Computed values

Calculations on YOF(0001)/BaMg2Sb2(0001) with r²SCAN+rVV10 yield a work of separation of 0.378 J m⁻², a shortest interfacial contact distance of 2.08 Å and an interface dipole potential of -1.04 eV.
Calculations on C2/c Nb2O5(001) on Cmc21 Ag2GeS3(100) with r²SCAN+rVV10 yield a work of separation of 0.233 J m⁻², a shortest interfacial contact distance of 2.57 Å and an interface dipole potential of -0.00632 eV.
Calculations on P63/mmc Ta4AlC3(0001) on Fm-3m Ni(111) with r²SCAN+rVV10 yield a work of separation of 5.36 J m⁻², a shortest interfacial contact distance of 2.40 Å and a contact potential of -0.0349 eV.
Calculations on InGaP2(001) [zincblende (100)]/CaZn2As2(10-11) with r²SCAN+rVV10 yield a work of separation of 0.776 J m⁻², a shortest interfacial contact distance of 2.41 Å and an interface dipole potential of 0.721 eV.
Calculations on VH2(111)/InF3(0001) with r²SCAN+rVV10 (remark: this method failed a lab check: work of separation) yield a work of separation of 0.581 J m⁻².
Calculations on LiTl(111)/WSi2(101) with r²SCAN+rVV10 yield a work of separation of 1.86 J m⁻², a shortest interfacial contact distance of 2.51 Å and a contact potential of -2.01 eV.
With r²SCAN+rVV10, we obtain for Fm-3m TbAs(100) on Fm-3m Au(111), fit 3 a work of separation of 1.60 J m⁻², a shortest interfacial contact distance of 2.60 Å and a contact potential of -1.30 eV.
Calculations on Au(111)/CaPtF6(11-20), coincidence cell 2 with r²SCAN+rVV10 (remark: this method failed a lab check: work of separation) yield a work of separation of 0.377 J m⁻².
Calculations on ZrPtGe(001)/HfN(100) with r²SCAN+rVV10 yield a work of separation of 2.73 J m⁻², a shortest interfacial contact distance of 2.14 Å and a contact potential of 2.57 eV.
With r²SCAN+rVV10, we obtain for Im-3m Ra(100) on C2/m Ta2Te3(20-1) a work of separation of 1.03 J m⁻², a shortest interfacial contact distance of 3.33 Å and a contact potential of -2.51 eV.
Calculations on Pmn21 Cu2ZnSiS4(010) on Pbam PbZrO3(011) with r²SCAN+rVV10 yield a work of separation of 0.562 J m⁻², a shortest interfacial contact distance of 1.98 Å and an interface dipole potential of 0.403 eV.
Calculations on ScAl3(100)/rhombohedral CuAlO2(01-12) with r²SCAN+rVV10 (remark: this method failed a lab check: work of separation) yield a work of separation of 1.60 J m⁻².